First-principles data

MgZnO2 (Pmc21) with Sb on 6.25% of the Zn sites (1.3×10²¹ cm⁻³), ordered alloy, periodic array of neutral dopants, at the undoped r2SCAN lattice, site symmetry m, no spin-orbit coupling | r2SCAN (remark: not checked against measurements; another form is close in energy, and other methods may prefer it) | centroid of the Sb p resonance in the conduction band relative to E$_{VBM}$: 4.62 eV | bottom of the Sb p level in the conduction band (above the valence band edge): 4.05 eV | top of the Sb p level in the conduction band above the valence band edge: 5.37 eV | occupation of the Sb p level in the conduction band: 0.0 % | share on Sb of the Sb p level in the conduction band: 37 %
amorphous In-Ga-O with In:Ga = 1:2, O atom (bonded to 1 In and 2 Ga; 2.97 Å from the defect) at an O vacancy holding one H (charge -1; as H on metal; the missing O was bonded to 2 In and 1 Ga; nearest metals In at 1.6 Å, Ga at 1.8 Å, In at 2.5 Å, Ga at 3.1 Å and Ga at 3.3 Å) | HSE06 on r2SCAN geometries (remark: such values missed their lab check; a learned potential made the glass; metals trap two of the electrons, and in HSE06 such forms are almost never as stable as charge +1) | ¹⁷O quadrupolar coupling constant C_Q: 5.49 MHz
C interstitial at the coincidence-site interface between θ-CuAl$_2$(001) (Al-terminated) and WC-type TaN(0001) (Ta-terminated), one solute atom per 1.08 nm², matched at 3:15 surface cells, rotated by 15°, TaN strained by 0.1% and -3.7% | PBEsol (remark: the same calculation in r2SCAN missed its lab check; an idealized interface, with no sites tried inside the TaN; the fracture surfaces are metastable; may depend strongly on the coverage; the conductor would break within itself first) | Rice-Wang strengthening energy per solute atom (positive = strengthening, negative = embrittling), solute remaining on the CuAl$_2$ surface: -0.25 eV
sapphire (Al$_2$O$_3$), Zn–Hf defect pair (Zn$_{\mathrm{Al}}$–Hf$_{\mathrm{Al}}$), charge +1, spin 1/2, about C1 symmetry, nucleus: Zn with 6 O at 1.91 to 2.19 Å, part of the defect, 1.95 Å from the atom with the most spin | DD-PBE0 on HSE06 geometries (remark: HSE06, which gave the structure, may spread the hole too far) | ⁶⁷Zn quadrupolar coupling constant C$_Q$: 36.4 MHz | Voronoi spin population of the atom: 0.099 electrons
monoclinic HfO2 (space group P21/c), Si on Hf's site next to a vacancy of O, on the O site with 3 Hf neighbours at a mean 2.08 Å, net spin 1 μB at charge +1 and 0 μB at charge 0, in a metastable form at charge +1 | HSE06 (remark: one charge is never the lowest (negative U)) | trap level E$_t$ − E$_v$ (0/1+): 3.37 eV | trap depth E$_c$ − E$_t$ (0/1+): 2.35 eV
wurtzite GaN (space group P6$_3$mc), substitutional Ta impurity at the Ga site (Ta$_{\mathrm{Ga}}$), charge +1, spin 1/2, about Cs symmetry, nucleus: Ta with 4 N at 1.98 to 2.05 Å, part of the defect and with the most spin | PBEsol on HSE06 geometries (remark: transition-metal guests' couplings missed their lab check; the orbital term is left out, and may be large; the isotropic part lacks core polarization) | dipolar hyperfine coupling constant of ¹⁸¹Ta (T in A∥ = a$_{iso}$ + 2T): 42.7 MHz
amorphous oxide with a metal composition of In:Ga:Zn = 5:1:6, Zn atom (bonded to 4 O; 3.21 Å from the defect) at interstitial H (charge -1; as H on metal; nearest metals Zn at 1.7 Å, Zn at 1.8 Å, Zn at 2.9 Å, Zn at 2.9 Å and In at 3.1 Å) | r2SCAN (remark: not checked against measurements; a learned potential made the glass; usually not the lowest form at this charge; without the cell's charged background, about 0.2 eV higher per unit of positive charge; with the core hole its sign may differ) | initial-state Zn 1s core-level shift (CLS) from the mean Zn binding energy in the defect-free film: -0.09 eV | change in the atom's initial-state Zn 1s binding energy on introducing the defect: -0.06 eV
monoclinic ZrO2 (space group P21/c), Nb on Zr's site next to interstitial H, charge +1, spin 1/2, about C1 symmetry, nucleus: Zr with 7 O at 2.05 to 2.28 Å, 3.43 Å from the atom with the most spin | HSE06 (remark: not checked against measurements) | ⁹¹Zr quadrupole coupling constant C$_Q$: -24.9 MHz | η$_Q$: 0.14
isolated In adatom on NH-terminated TiN(111) (1 ML NH on the sites of the next N layer) | RPBE (remark: the same calculation in r2SCAN+rVV10 missed its lab check on barriers; an idealized termination) | adatom migration barrier for hopping in the most favourable direction: 0.195 eV
bare θ-TaN(0001), ending in Ta, ordered monolayer of the thiol C18H38S (R-SH → RS* + ½ H2, R = octadecyl), 3.84 molecules per nm², 2 per cell | rev-vdW-DF2 (remark: this kind of calculation missed its lab check; such changes were mostly too negative) | overlayer-induced change in work function ΔW: -1.90 eV
C-type Sc$_2$O$_3$, F–Al defect pair (F$_{\mathrm{O}}$–Al$_{\mathrm{Sc}}$), charge +1, on the Sc site with 6 O at 2.12 Å, atom: Sc with 5 O at 2.03 to 2.16 Å and 1 F at 2.27 Å, 2.3 Å from the defect | r2SCAN ΔSCF (remark: such values missed their lab check, which had only other elements) | Sc 2p core-level shift relative to the same site in the perfect crystal: 0.46 eV | Sc 2p XPS chemical shift vs. the mean of all scandium sites in the defect-free crystal: 0.43 eV | initial-state component of the scandium 2p XPS chemical shift, referenced to the same crystallographic site in the defect-free host: 0.46 eV | ΔE$_B$(Sc 2p) due to final-state effects (vs. the same site in the pristine host): 0.00 eV
NiSi$_2$ (nickel silicide) (space group Fm$\bar{3}$m), fluorite-type structure, in tension along [100], other stresses relaxed | r2SCAN (remark: past the first instability in r2SCAN) | separation of the neighboring silicon atoms pulled apart most under tensile loading to 70% strain: 4.576 Å
2H-AlN, Ti–Si defect pair (Ti$_{\mathrm{Al}}$–Si$_{\mathrm{Al}}$), charge +1, spin 1/2, about C1 symmetry, nucleus: Al with 4 N at 1.86 to 1.95 Å, 3.15 Å from the atom with the most spin | r2SCAN on HSE06 geometries | ²⁷Al quadrupolar coupling constant: 4.63 MHz | Voronoi spin population of the atom: 0.004 electrons
amorphous oxide with a metal composition of In:Ga:Zn = 10:1:1, O atom (neighbours Ga at 1.92 Å (which has 4 O), In at 2.10 Å (6 O), In at 2.13 Å (5 O); 2.61 Å from the defect) at interstitial H (charge -1; as H on metal; nearest metals Ga at 1.6 Å, In at 2.9 Å, In at 3.1 Å, Zn at 3.2 Å and In at 3.3 Å) | r2SCAN ΔSCF (remark: not checked against measurements; a learned potential made the glass; the structure isn't a minimum in HSE06; usually not the lowest form at this charge; without the cell's charged background, about 0.2 eV higher per unit of positive charge) | O 1s BE shift vs. mean O BE of the defect-free film: -0.09 eV
non-crystalline Al$_2$O$_3$ layer over a non-crystalline SiO$_2$ underlayer, Si atom (bonded to 3 O at 1.58 to 1.62 Å and 1 F at 1.70 Å; bonded to the added F; 0.2 Å into the amorphous Al2O3 from the interface) at an O vacancy with added 2 F (charge 0; 0.2 Å into the amorphous Al2O3 from the interface) in a stack | r2SCAN ΔSCF on HSE06 geometries (remark: atoms' shifts narrowly missed their lab check; one small model of the interface; the frozen core made Si's shifts 12% too large in test molecules) | ΔE$_B$(Si 2p) relative to the same atom in the defect-free system: 1.32 eV
amorphous In-Zn-O with In:Zn = 1:2, O atom (neighbours Zn at 1.98 Å (which has 4 O), Zn at 2.00 Å (5 O), In at 2.21 Å (6 O), In at 2.36 Å (6 O)), defect-free, quenched sample 7 | r2SCAN ΔSCF (remark: not checked against measurements; a learned potential made the glass) | O 1s BE shift vs. mean O BE of the defect-free film: -0.05 eV